compound	space group	case	theory	remark	result
hydroxylated monoclinic ZrO2(001) slab carrying 7.5 bridging OH groups per square nanometer	-	band of the bend of OH bonded to two Zr (the 3rd highest in wavenumber of 4 such; 3 modes per cell) at the reacting site after the step O-H* + MoO2Cl2 → O-MoO2Cl* + HCl, slab model with a cell area of 1.1 nm²	r²SCAN+rVV10	such values missed their lab check in r2SCAN+rVV10; the product may have lower forms	harmonic frequency ω of the band's lowest-frequency mode 712 1/cm; harmonic wave number of the uppermost mode in the band 747 1/cm; harmonic vibrational frequency for an electric field normal to the surface 718 1/cm; IR frequency in the harmonic approximation, with the E-field along the surface 732 1/cm
clean Mo(110) surface	-	surface Mo atom (bonded to 10 Mo, and to 2 C of the adsorbate; 0.1 Å above the adsorbate-free surface's top heavy atom) beside intact adsorbed dicobalt hexacarbonyl tert-butylacetylene, adsorbed at an areal density of 0.65/nm²	r²SCAN ΔSCF on r²SCAN+rVV10 geometries	its lab check passed, but had no case like this; partly dissociated, with a bond stretched by over 18%	Mo 3d5/2 core-level binding energy relative to E_F (calibrated against one experimental peak) 227.72 eV; Mo 3d5/2 BE shift from the substrate signal -0.18 eV; Mo 3d5/2 XPS shift due to initial-state effects, measured from the substrate's own peak -0.15 eV; final-state contribution to the Mo 3d5/2 core-level shift relative to the substrate peak -0.03 eV
niobium replacing one titanium atom 1.3 Å below the silicon-terminated (021) face of C49-TiSi2	-	b the longest axis and a the shortest	rev-vdW-DF2	this method missed its lab check on pure metals; the real surface would probably be partly covered by its own adatoms	formation energy of substitutional Nb on the Ti site (referenced to the elemental solids) 0.24 eV; segregation energy relative to the equivalent site 4.5 Å below the surface (negative if this site is favored) -0.07 eV
amorphous HfO2 with 6.7 F per nm², with adsorbed XeF2	-	molecular adsorption, coverage 0.84 nm⁻²	HSE06-D3//r²SCAN+rVV10	not checked against measurements; one small patch, and a learned potential made the glass; the surface is metastable, as it has a lower form; at best metastable, as a reacted form is lower in r2SCAN+rVV10	adsorption energy (negative if bound) -1.06 eV
the reaction RuCl2(CO)3* → RuCl(CO)3* + Cl* on Ru(0001) precovered with 23.6 B per nm²	-	1.02 nm² cell	harmonic transition-state theory on optB88-vdW//rev-vdW-DF2	the same calculation in rev-vdW-DF2 missed its lab check on clean surfaces' barriers; the surface itself rearranges; the layer has a lower arrangement that the search missed; the saddle has no imaginary mode on a rigid slab; the search may have missed a lower arrangement of the layer; may be too fast, as any rise to the separated fragments isn't counted; further bonds break past the saddle	base-10 logarithm of the forward reaction rate constant in s⁻¹ at 200 °C 10.0; base-10 logarithm of the forward reaction rate constant in s⁻¹ at 300 °C 10.6; base-10 logarithm of the forward reaction rate constant in s⁻¹ at 400 °C 10.9
amorphous In-Ga oxide (In:Ga = 1:1)	-	Ga atom (bonded to 4 O at 1.83 to 1.89 Å) (the lower in coupling of 2 such), defect-free, quenched sample 8	r²SCAN	such values missed their lab check; a learned potential made the glass; the sign means little, as η is near 1	quadrupole interaction constant C_Q of the ⁷¹Ga nucleus -16.0 MHz; asymmetry parameter of the nuclear quadrupole interaction 0.91
gas-phase dissociative ionization e⁻ + Ni(CO)3(NCMe) → Ni(CO)2(NCMe)⁺ (rearranged) + CO + 2 e⁻	-	NCMe: acetonitrile	B2GP-PLYP-D3(BJ)//ωB97X-D3(BJ)	not checked against measurements; the double hybrid and the other functionals disagree	0 K thermochemical threshold energy 9.70 eV
carborundum	P6_3mc, #186	C recoil, single 22.6 eV recoil event, 4H structure, one of the nonequivalent lattice sites, 4-fold coordinated by Si, 192-atom simulation cell, T = 0 K, initial velocity ~3° from directly away from a bonded atom, at 68° to a nearest-neighbor direction and 112° to the c-axis, aimed 1.6 Å wide of the Si atom 3.2 Å ahead	PBEsol on r²SCAN geometries	not checked against measurements	stored defect energy after relaxation 10.84 eV